Task: estimate the PBE0-D3(BJ)//ωB97X-D3(BJ) result for the gas-phase ion-pair formation e⁻ + Zr(vinyl)(NMe2)3 → Zr(vinyl)(NMe2)2⁺ + NMe2⁻ + e⁻ (remark: not checked against measurements).
Answer: thermochemical threshold E_th(0 K) 8.56 eV

Q: What does r²SCAN-D4//ωB97X-D3(BJ) give for the gas-phase ion-pair formation e⁻ + Co(EtCp)F → Co(EtCp)⁺ + F⁻ + e⁻ (remark: not checked against measurements)?
A: The thermochemical threshold E_th(0 K) is 8.64 eV.

Task: estimate the r²SCAN-D4//ωB97X-D3(BJ) result for the gas-phase dissociative electron attachment e⁻ + CoCp(CO)(NMe3) → CoCp(NMe3)⁻ (as loosely held pieces) + CO (remark: not checked against measurements; a ground state's spin is unsure).
Answer: thermochemical threshold E_th(0 K) 2.10 eV

Q: What does CCSD(T)//ωB97X-D3(BJ) give for the gas-phase ion-pair formation e⁻ + GaF3(NCMe) → GaF3⁻ + MeCN⁺ + e⁻ (NCMe: acetonitrile) (remark: not checked against measurements)?
A: The thermochemical threshold E_th(0 K) is 11.55 eV.

Q: What does r²SCAN-D4//ωB97X-D3(BJ) give for the dissociative ionization of GaH2(hmds) in the gas phase forming the GaH2⁺ fragment ion, neutral bis(trimethylsilyl)amido and 2 electrons (hmds: bis(trimethylsilyl)amido) (remark: not checked against measurements)?
A: The thermochemical threshold E_th(0 K) is 11.03 eV.

Task: estimate the ωB97M-V//ωB97X-D3(BJ) result for the gas-phase dissociative electron attachment e⁻ + Cr(CO)5(SMe2) → Cr(CO)5⁻ + Me2S (remark: not checked against measurements).
Answer: thermochemical threshold E_th(0 K) -0.56 eV

Q: What does CCSD(T)//ωB97X-D3(BJ) give for the gas-phase dissociative ionization e⁻ + SnCl2(OiPr) → SnCl(OiPr) + Cl⁺ + 2 e⁻ (remark: not checked against measurements)?
A: The thermochemical threshold E_th(0 K) is 14.64 eV.

Task: estimate the CCSD(T)//ωB97X-D3(BJ) result for the gas-phase dissociative ionization e⁻ + GeCl2(SMe2) → GeCl2⁺ + Me2S + 2 e⁻ (remark: not checked against measurements).
Answer: thermochemical threshold E_th(0 K) 10.94 eV

Task: estimate the ωB97M-V//ωB97X-D3(BJ) result for ScCl2⁻ formation by dissociative electron capture on gas-phase Sc(iPr)Cl2, with loss of neutral iPr (remark: not checked against measurements).
Answer: thermochemical threshold E_th(0 K) 1.08 eV

Q: What does CCSD(T)//ωB97X-D3(BJ) give for the gas-phase ion-pair formation e⁻ + Mg(EtCp)(OH) → Mg(OH)⁺ + EtCp⁻ + e⁻ (remark: not checked against measurements)?
A: The thermochemical threshold E_th(0 K) is 9.17 eV.

Task: estimate the B2GP-PLYP-D3(BJ)//ωB97X-D3(BJ) result for the gas-phase dissociative ionization e⁻ + LaH(OEt)2 → LaH(OEt)⁺ + OEt + 2 e⁻ (remark: not checked against measurements; a structure keeps a stray imaginary mode).
Answer: thermochemical threshold E_th(0 K) 9.87 eV

Q: What does PBE0-D3(BJ)//ωB97X-D3(BJ) give for the gas-phase ion-pair formation e⁻ + VEt3(OH) → VEt3⁺ (rearranged) + OH⁻ + e⁻ (remark: not checked against measurements)?
A: The thermochemical threshold E_th(0 K) is 8.88 eV.

Task: estimate the CCSD(T)//ωB97X-D3(BJ) result for the ionizing collision of an electron with a free ReO2Cl3 molecule producing ReO2Cl2 + Cl⁺ + 2e (remark: not checked against measurements; some of this molecule's thresholds have a large triples correction).
Answer: thermochemical threshold E_th(0 K) 14.88 eV

Q: What does B2GP-PLYP-D3(BJ)//ωB97X-D3(BJ) give for the gas-phase dissociative electron attachment e⁻ + MgCp2(NH3) → MgCp(NH3)⁻ (as loosely held pieces) + Cp (remark: not checked against measurements)?
A: The thermochemical threshold E_th(0 K) is 2.67 eV.

Task: estimate the PBE0-D3(BJ)//ωB97X-D3(BJ) result for the gas-phase dissociative electron attachment e⁻ + Co(CO)2(NO)(NMe3) → Co(CO)2(NMe3) + NO⁻ (remark: not checked against measurements).
Answer: thermochemical threshold E_th(0 K) 1.82 eV

Task: estimate the CCSD(T)//ωB97X-D3(BJ) result for the gas-phase dissociative electron attachment e⁻ + GaH(NMe2)2 → Ga(NMe2)2⁻ + H (remark: not checked against measurements).
Answer: thermochemical threshold E_th(0 K) 1.87 eV

Q: What does ωB97M-V//ωB97X-D3(BJ) give for the gas-phase dissociative ionization e⁻ + NbO(OH)(OiPr)2 → NbO(OiPr)2⁺ + OH + 2 e⁻ (remark: not checked against measurements)?
A: The thermochemical threshold E_th(0 K) is 11.99 eV.

Q: What does CCSD(T)//ωB97X-D3(BJ) give for the gas-phase dissociative ionization e⁻ + GeMe3(NHMe) → GeMe3⁺ + NHMe + 2 e⁻ (remark: not checked against measurements)?
A: The thermochemical threshold E_th(0 K) is 9.91 eV.

Q: What does PBE0-D3(BJ)//ωB97X-D3(BJ) give for the gas-phase dissociative ionization e⁻ + ScCl2(NHtBu) → ScCl2 + NHtBu⁺ (rearranged) + 2 e⁻ (remark: not checked against measurements)?
A: The thermochemical threshold E_th(0 K) is 9.12 eV.

Task: estimate the r²SCAN-D4//ωB97X-D3(BJ) result for the gas-phase dissociative ionization e⁻ + Hf(OMe)3(SMe) → Hf(OMe)3 + SMe⁺ (rearranged) + 2 e⁻ (remark: not checked against measurements).
Answer: thermochemical threshold E_th(0 K) 11.75 eV

Q: What does ωB97M-V//ωB97X-D3(BJ) give for the gas-phase DEA channel YCl2(NiPr2) + e⁻ → YCl2⁻ + NiPr2 (remark: not checked against measurements)?
A: The thermochemical threshold E_th(0 K) is 2.38 eV.

Q: What does PBE0-D3(BJ)//ωB97X-D3(BJ) give for the gas-phase ion-pair formation e⁻ + NbF5·C5H5N → NbF5⁻ + C5H5N⁺ + e⁻ (py: pyridine) (remark: not checked against measurements)?
A: The thermochemical threshold E_th(0 K) is 8.39 eV.

Q: What does ωB97M-V//ωB97X-D3(BJ) give for the gas-phase dissociative electron attachment e⁻ + Cr(CO)5(OH2) → Cr(CO)4(OH2)⁻ + CO (remark: not checked against measurements)?
A: The thermochemical threshold E_th(0 K) is 0.29 eV.

Q: What does CCSD(T)//ωB97X-D3(BJ) give for the gas-phase dissociative electron attachment e⁻ + InBr3(NCMe) → InBr3⁻ + MeCN (NCMe: acetonitrile) (remark: not checked against measurements)?
A: The thermochemical threshold E_th(0 K) is -1.56 eV.

Task: estimate the r²SCAN-D4//ωB97X-D3(BJ) result for the gas-phase ion-pair formation e⁻ + SbMe2(OSiMe3) → SbMe2⁺ + OSiMe3⁻ + e⁻ (remark: not checked against measurements).
Answer: thermochemical threshold E_th(0 K) 8.36 eV

Task: estimate the CCSD(T)//ωB97X-D3(BJ) result for the gas-phase dissociative electron attachment e⁻ + AlMe3(NMe3) → AlMe2(NMe3) + CH3⁻ (remark: not checked against measurements).
Answer: thermochemical threshold E_th(0 K) 3.63 eV

Task: estimate the CCSD(T)//ωB97X-D3(BJ) result for the gas-phase ion-pair formation e⁻ + InMe2(nBu) → InMe2⁻ + nBu⁺ (rearranged) + e⁻ (remark: not checked against measurements).
Answer: thermochemical threshold E_th(0 K) 8.42 eV

Task: estimate the B2GP-PLYP-D3(BJ)//ωB97X-D3(BJ) result for the gas-phase ion-pair formation e⁻ + Pt(CO)3(PMe3) → Pt(CO)3⁻ + PMe3⁺ + e⁻ (remark: not checked against measurements).
Answer: thermochemical threshold E_th(0 K) 7.80 eV

Q: What does r²SCAN-D4//ωB97X-D3(BJ) give for the gas-phase dissociative electron attachment e⁻ + Y(NH2)(NEtMe)2 → Y(NH2)(NEtMe) + NEtMe⁻ (remark: not checked against measurements)?
A: The thermochemical threshold E_th(0 K) is 2.80 eV.

Task: estimate the ωB97M-V//ωB97X-D3(BJ) result for the gas-phase dissociative electron attachment e⁻ + Ti(OtBu)4 → Ti(OtBu)3 + OtBu⁻ (remark: not checked against measurements).
Answer: thermochemical threshold E_th(0 K) 2.34 eV

Task: estimate the CCSD(T)//ωB97X-D3(BJ) result for the gas-phase dissociative ionization e⁻ + InMe2(nBu) → InMe(nBu)⁺ + CH3 + 2 e⁻ (remark: not checked against measurements).
Answer: thermochemical threshold E_th(0 K) 8.29 eV

Q: What does PBE0-D3(BJ)//ωB97X-D3(BJ) give for the gas-phase dissociative ionization e⁻ + MnCp(CO)2(CNMe) → MnCp(CO)2⁺ + CNMe + 2 e⁻ (CNMe: methyl isocyanide) (remark: the double hybrid and the other functionals disagree; a ground state's spin is unsure)?
A: The thermochemical threshold E_th(0 K) is 8.72 eV.